First-principles data

Task: estimate the TASK on r2SCAN geometries result for In$_2$O$_3$ (Ia-3) doped on In sites at an atomic ratio Ce/(Ce + In) = 6.25% (1.9×10²¹ cm⁻³) (periodic neutral impurity centers of point group 2, first coordination shell of 6 O, pristine r2SCAN lattice vectors, non-SOC calculation) (remark: not checked against measurements; another form is close in energy, and other methods may prefer it; dopant states pin the Fermi level, so the carrier count is an estimate).
Answer: mean energy of the second-lowest majority-spin Ce f level in the conduction band (above the valence band edge) 4.59 eV, bottom of the second-lowest majority-spin Ce f level in the conduction band (above the valence band edge) 4.39 eV, top of the second-lowest majority-spin Ce f level in the conduction band (above the valence band edge) 4.62 eV, filling of the second-lowest majority-spin Ce f level in the conduction band 0.0 % and share on Ce of the second-lowest majority-spin Ce f level in the conduction band 87 %

Q: What does r2SCAN+rVV10//rev-vdW-DF2 give for Zr(C$_2$H$_5$)Br$_3$ adsorbed on Al-terminated D023-ZrAl$_3$(110) (remark: the same calculation in rev-vdW-DF2 missed its lab check)?
A: The formation energy (against Zr(s), HBr(g), CH4(g) and H2(g)) is -5.58 eV.

Task: estimate the HSE result for the (Cu$_\text{i}$ + Sn$_\text{Hf}$) complex in monoclinic hafnia (charge +2, spin 1/2, about C1 symmetry, nucleus: Hf with 7 O at 2.04 to 2.23 Å and 1 Cu at 2.56 Å, 2.56 Å from the atom with the most spin).
Answer: net spin on the atom (in its Voronoi cell) -0.005 electrons and net d spin on the atom (in its PAW sphere) -0.004 electrons

Task: estimate the HSE06 on r2SCAN geometries result for an O atom (bonded to 1 In, 1 Ga and 2 Zn; 3.31 Å from the defect) at interstitial H (charge -1; as a hydroxyl; nearest metals Ga at 2.5 Å, In at 2.7 Å, In at 3.0 Å, Ga at 3.1 Å and Zn at 3.1 Å) in non-crystalline In–Ga–Zn oxide with [In]:[Ga]:[Zn] = 1:2:1 (remark: such values missed their lab check; a learned potential made the glass; it may ionize in a larger cell; metals trap two of the electrons, and in HSE06 such forms are almost never as stable as charge +1).
Answer: quadrupole coupling C_Q of ¹⁷O -0.93 MHz

Task: estimate the RPBE on r2SCAN geometries result for Cr$_\text{Au}$ in gold [Fm-3m] (remark: not checked against measurements).
Answer: solution energy (against bulk Cr) -0.01 eV

Q: What does G0W0@ωB97X-D3(BJ)//ωB97X-D3(BJ) give for gaseous SCl3 (name: sulfur trichloride) (remark: not checked against measurements)?
A: The binding energy of occupied level 13 (counted from the highest, with levels of like energy grouped) is 21.6 eV, the binding energy of occupied level 14 (counted from the highest, with levels of like energy grouped) is 22.1 eV, the binding energy of occupied level 15 (counted from the highest, with levels of like energy grouped) is 25.4 eV, the binding energy of occupied level 16 (counted from the highest, with levels of like energy grouped) is 25.8 eV and the binding energy of occupied level 17 (counted from the highest, with levels of like energy grouped) is 28.5 eV.

Q: What does r2SCAN with HSE06 band edges give for Sr$_\text{Zr}$ in PZO [Pbam] (remark: the host's gap is unsure; the carriers probably lie mostly on the host's atoms)?
A: The transition level above valence band (0/-2) is 0.81 eV and the transition level below conduction band (0/-2) is 3.05 eV.

Q: What does transition-state theory on HSE06-D3(BJ)//r2SCAN+rVV10 give for the reaction Si-H* + ZrCp(NMe2)3 → Si-Zr(C5H5)(NMe2)2* + HNMe2 (ligand exchange on a hydrogen-ended surface) on Si0.5Ge0.5(100)-(2×1), with one H on each dimer atom (1.22 nm² cell) (remark: not checked against measurements; a lower path may exist; one random arrangement of the alloy)?
A: The log10 of the rate constant of crossing the barrier in s⁻¹ (from the adsorbed state, 100 °C) is 6.0, the log10 of the rate constant of crossing the barrier in s⁻¹ (from the adsorbed state, 200 °C) is 7.4, the log10 of the rate constant of crossing the barrier in s⁻¹ (from the adsorbed state, 300 °C) is 8.3 and the log10 of the rate constant of crossing the barrier in s⁻¹ (from the adsorbed state, 400 °C) is 8.9.

Task: estimate the HSE result for H$_\text{S}$ in galena (lead(II) sulfide) [Fm-3m] (atoms exchanged with reservoirs of the pure elements) (remark: not checked against measurements).
Answer: formation energy with Fermi level in mid gap 2.04 eV, most stable charge with Fermi level in mid gap 1 e and formation energy with Fermi level at valence band top (charge +1) 1.64 eV

Task: estimate the HISS result for C$_\text{O}$ in alpha-aluminum oxide (total spin moment of 0 μB in the +4 charge state and 1 μB in the +3 charge state) (remark: it has rearranged away from the named sites; the same atoms are lower as another defect; an unsure charge correction; such barriers missed their lab check, and real ones can be far lower).
Answer: classical capture barrier from the configuration-coordinate curves (hole capture at charge +3) 0.01 eV and Marcus capture barrier (hole capture at charge +3) 0.00 eV

Q: What does r²SCAN give for an O atom (bonded to 1 Ga and 3 Zn; 2.87 Å from the defect) at an O vacancy holding two H (charge 0; as two H on metals; the missing O was bonded to 1 Ga and 3 Zn; nearest metals Ga at 1.8 Å, Zn at 2.1 Å, Zn at 2.2 Å, Zn at 3.1 Å and Zn at 3.2 Å) in amorphous Ga-Zn oxide (Ga:Zn = 1:2) (remark: not checked against measurements; a learned potential made the glass; includes a lasting rearrangement of the glass; with the core hole its sign may differ)?
A: The initial-state O 1s binding-energy shift (relative to its element's mean in the defect-free film) is 0.87 eV and the initial-state O 1s binding-energy shift (relative to the same atom without the defect) is 0.13 eV.

Task: estimate the DD-RSH-CAM result for Pd$_\text{i}$ in rhombohedral yttrium oxyfluoride [R-3m] (remark: a lower state may be missing; less sure for a partly filled d or f shell; the host's gap may be too wide; this method missed its lab check).
Answer: transition level above valence band (+2/+1) 3.03 eV, transition level below conduction band (+2/+1) 5.49 eV, transition level above valence band (+1/0) 4.77 eV, transition level below conduction band (+1/0) 3.76 eV, transition level above valence band (0/-2) 7.01 eV and transition level below conduction band (0/-2) 1.51 eV